Simulation summary

Q: What does rMS-RPBEl give for neutral H$_{\mathrm{i}}$ in IrPt$_{7}$ in Fm$\bar{3}$m, cubic (32-atom cell)?
A: The DOS near E$_{F}$ (about ±0.4 eV) is 1.413 states/eV per atom.

Task: estimate the PBEsol result for P substituting for Te (site 2 of 5) in Pb5Cd2Se2Te5 in Cm (1 in 15).
Answer: ΔE$_{sub}$ 1.24 eV